DFT results

crystal  symmetry  system  functional  remark  binding energy E<sub>b</sub> of the defect pair (negative for attraction) [eV]
YIn<sub>7</sub>P<sub>8</sub>  Fmmm, #69  pair in the close arrangement  r²SCAN+SOC  doubtful  -0.081